| Compound | Symmetry | Case | Method | Remark | Result |
|---|---|---|---|---|---|
| O penetration into hexagonal MoSi<sub>2</sub> through its Si-terminated (10-11) surface | - | 1.4 O atoms/nm², from the lowest-energy site within 2.15 Å below the surface to the lowest-energy site at a depth of 2.15–4.3 Å | RPBE on rescaled rev-vdW-DF2 geometries | not checked against measurements; a host atom moved far off its site; not the effective barrier, as the route passes a lower minimum that would trap the atom | E<sub>TS</sub> − E<sub>IS</sub> without zero-point energy 1.30 eV |
| zinc-blende AlSb | - | iron in an interstitial position, q = +1, S = 3/2, without phonon–carrier scattering, n<sub>def</sub> = 1×10²⁰ cm⁻³ | r2SCAN + T-matrix and Boltzmann transport | this method missed its lab check on dopants that give free carriers; the defect's scattering is probably a little low; leaves out scattering by the defect's spin or reorientation | lattice contribution to thermal conductivity at 300 K including boundary scattering with L<sub>b</sub> = 20 nm 4.82 W/m·K; lattice contribution to thermal conductivity at 300 K including boundary scattering with L<sub>b</sub> = 100 nm 10.8 W/m·K; lattice contribution to thermal conductivity at 300 K including boundary scattering with L<sub>b</sub> = 1000 nm 20.7 W/m·K |
| single N atom inserted into amorphous Ru<sub>37</sub>Ta<sub>37</sub>N<sub>26</sub> | - | over-barrier hopping only, averaged over simulation cells | PBEsol + harmonic transition-state theory on rescaled r2SCAN geometries and vibrations | not checked against measurements; exchange with the host's own atoms wasn't searched, and may be easier; for H in metallic glasses such barriers are mostly above the measured ones; a learned potential made the glass; may be off by several orders of magnitude | diffusion coefficient at 25 °C as log₁₀(D/(m²/s)) -41.8; diffusion coefficient at 100 °C as log₁₀(D/(m²/s)) -34.7; diffusion coefficient at 400 °C as log₁₀(D/(m²/s)) -22.1 |
| HfSiO4 | I41/amd | Ge on Hf's site, net spin 1 μB at charge +1 and 0 μB at charge 0 | DFT-r2SCAN | one charge would lose its carrier to a band; from an extrapolated curve; such barriers missed their lab check, and real ones can be far lower | classical barrier for hole capture at charge state 0 (configuration-coordinate diagram) 0.17 eV; Marcus barrier for hole capture in charge state 0 0.18 eV |
| (-111) surface of monoclinic HfO<sub>2</sub>, hydroxylated with 2.3 terminal and 2.3 bridging OH per nm² | - | reaction O-H* + ZrBr4 → O-ZrBr3* + HBr (first ligand exchange), A<sub>cell</sub> = 1.31 nm² | RPBE//r2SCAN+rVV10 | not checked against measurements | final-state energy with the by-product desorbed, referenced to the isolated reactants (best site found) -0.11 eV |
| vitreous GeSe | - | reaction Ge-Ge + H2S → Ge-SH + H-Ge of one molecule with one Ge-Ge bond, at one 2.6 Å bond picked for a low transition state, with the attacked Ge bonded to 2 Se and 1 Ge, and the leaving Ge to 2 Se and 2 Ge at angles of 103°, 110° and 127° to the bond, in the product | r2SCAN+rVV10 | a learned potential made the glass; other bonds change too | distance d between the Ge at the site of attack and the leaving Ge 3.20 Å; Ge–S distance (attacked atom to the molecule's S) 2.34 Å; distance between the S of the molecule and the transferred H 2.94 Å; leaving Ge–transferred H separation 1.54 Å |
| amorphous In-Ga-Zn oxide (In:Ga:Zn = 3:1:1) | - | O atom (bonded to 3 In and 1 Ga; 3.09 Å from the defect) at an O vacancy (charge +2; the missing O was bonded to 1 In, 1 Ga and 1 Zn; nearest metals In at 2.1 Å, Ga at 2.1 Å, Zn at 2.4 Å, In at 3.2 Å and Ga at 3.3 Å) | LAK on r2SCAN geometries | such values missed their lab check; a learned potential made the glass; the sign means little, as η is near 1 | nuclear quadrupole coupling constant C_Q of ¹⁷O 3.07 MHz |
| OH/H-terminated AlN(10-10) (one OH on each surface Al, one H on each surface N) | - | band of the N-H stretch of weakly hydrogen-bonded NH bonded to three Al (one mode per cell) at the reacting site before the step O-H* + HfCl4 → O-HfCl3* + HCl, 0.9 nm² per periodic cell | HSE06-D3(BJ) | - | ω<sub>harm</sub> 3394 cm^-1 |